DFT results

[HSE06-D3(BJ)//r2SCAN+rVV10] amorphous SiO2 with 1.4 × 10¹⁴ free OH groups/cm², etch step (*O)3Si(OH) + HF(g) + NH3(g) → (*O)2SiF(OH) + *OH + NH3(g) (HF breaking the Si-O back bond, with NH3 as the proton's relay), at the Si that starts bonded to O at 1.62, O at 1.64, O at 1.64 and O at 1.66 Å, whose 1.66 Å bond breaks, 1.45 nm² cell (remark: r2SCAN+rVV10 missed its lab check on barriers; a higher saddle may lie on the way; one patch of a glass that a learned potential made; one site of one small amorphous model; the barrier may be largely the molecule's release from another site; the saddle may be that of another motion; the surface is metastable, as it has a lower form): activation barrier (from the adsorbed state) = 1.26 eV, transition-state energy (relative to the separated reactants) = -0.79 eV, reverse barrier (from the adsorbed products) = 2.08 eV